Simulation summary

Co1 P3 (Im-3), r²SCAN-relaxed geometry by PBEsol-1/2 → computed min. direct gap 0.53 eV
Th3N4 (R-3m) by revPBE → computed min. direct gap 1.95 eV